DFT results

Calculations on Se3Ta4TeZr4 in I4mm with HSE06+D3(BJ) yield a volume of 19 A^3/atom. With vdW-DF-cx, we obtain for BiFeO4 in I41/a a density of electronic states g(E) within roughly 0.4 eV on either side of the Fermi level of 0.354 states/eV per atom, a spin polarisation in the vicinity of the Fermi level of 62.55 % and a largest local spin magnetic moment μ_spin of 2.401 μ_B. Calculations on Ti3VN4 in Cmmm (-1.5% biaxial strain in the (001) plane) with PET-OMAD-S (machine-learned potential) yield a volume of 9 A^3/atom. With DFT-r2SCAN, we obtain for CsZrI3 in P63/mmc (on the lattice of CsTiI3) a calculated bandgap energy of 0.0 eV. Calculations on CsKMg4Na2P4 in I4mm with PET-OMAD-S (machine-learned potential) yield a compression modulus of 25 GPa. Calculations on Al2Co7Ni in P3m1 (pressure: 20 GPa) with DFT-r2SCAN yield a calculated bandgap energy of 0.0 eV. Calculations on Co4PdPt in Cm with EAM (force field) yield a G_VRH of 58.71 GPa, an E_Hill of 160.3 GPa, a Hill-averaged Poisson ratio of 0.366, a longitudinal acoustic velocity (polycrystalline average) of 4.807 km s⁻¹, an aggregate shear-wave velocity V_S of 2.212 km s⁻¹ and a Debye temperature from elastic constants of 320.6 K. With rVV10, we obtain for C8H6Cl4 in P-1 a volume of 13 A^3/atom. With DFT-HSE06, we obtain for Au5Sn in P2/m (remark: doubtful) a compression modulus of 121 GPa. With BEEF-vdW, we obtain for Br5CrCs2O in I4mm a total magnetic moment per atom of 0.1 μB/atom. With DFT-r2SCAN, we obtain for Ag4In2Sn in R-3m a density of electronic states g(E) within roughly 0.2 eV on either side of the Fermi level of 0.324 states/eV per atom. Calculations on CV2 in I4/mcm (same cell size and shape as V2B) with DFT-PBEsol yield a density of electronic states g(E) within roughly 0.2 eV on either side of the Fermi level of 0.547 states/eV per atom.